compound & space group & system & functional & computed energy band gap [eV] & experiment \\
\hline
AuZr$_{2}$ & I4/mmm, No. 139 & - & DFT-PBE & 0.00 & - \\
Mg$_{4}$SnGeO$_{4}$Se$_{4}$ & Cm, No. 8 & - & PBE0@PBE & 2.10 & - \\
Si$_{5}$GeN$_{8}$ & I$\bar{4}$, No. 82 & - & HSE06@PBE & 5.16 & - \\
PdSn$_{4}$ & Ccce, No. 68 & - & DFT-r2SCAN & 0.00 & - \\
(100)-oriented HfTiO$_{4}$ surface & I$\bar{4}$m2, No. 119 & 7.8-Å-thick slab & HSE03 & 4.30 & HfTiO4 (orthorhombic, Pbcn): optical gap 3.42 eV (film, annealed, indirect allowed transition, XPS Hf:Ti 0.38:0.62, optical absorption) \\
sphalerite (ZnS) & - & (110) slab, 7.7-Å-thick slab & HSE06@PBE & 3.64 & bulk ZnS (zincblende, F-43m): band gap 3.68 eV (300 K) \\
(110)-oriented B2 NiMn surface & - & 16.3-Å-thick slab & WC & 0.00 & bulk NiMn (L1_0, P4/mmm): band gap 0 eV (a metal, no gap) \\
InGaS$_{2}$ & P6$_{3}$mc, No. 186 & - & HSE06@PBE & 1.78 & - \\
(0001)-oriented beta-Sn$_{3}$N$_{4}$ surface & P6$_{3}$/m, No. 176 & 6.9-Å-thick slab & DFT-PBE & 0.25 & bulk Sn3N4 (γ, spinel, Fd-3m): band gap 1.6 eV (direct, approximate) \\
rhombohedral BiGeSbTe4 & No. 160 & 2D sheet, layer count 1 & HSEsol & 1.19 & bulk BiGeSbTe4 (trigonal, R-3m): band gap 0.2 eV \\
(100)-oriented Pd$_{2}$GeSi surface & P2$_{1}$, No. 4 & 14.8-Å-thick slab & DFT-PBE & 0.00 & - \\
(010)-oriented Cd$_{2}$ZnSSe$_{2}$ surface & Cm, No. 8 & 6.3-Å-thick slab & HSE06@PBE & 2.53 & - \\